Calculated properties

4H-silicon carbide (No. 186), Cl–Ti complex (ClC–TiSi), 4H polytype, charge 0, spin 1/2, on the quasi-cubic site of C and the quasi-cubic site of Si, about Cs symmetry; PBEsol on HSE06 geometries (remark: the ground state is unsure); total carbon spin population: 0.17 electrons; total chlorine spin population: 0.04 electrons; total silicon spin population: 0.20 electrons; total titanium spin population: 0.59 electrons
beta-silicon nitride, C–Hf complex (CSi–HfSi), charge -3, spin 1/2, about C1 symmetry; r²SCAN on HSE06 geometries; total carbon spin population: 0.53 electrons; total hafnium spin population: 0.07 electrons; total nitrogen spin population: 0.29 electrons; total silicon spin population: 0.11 electrons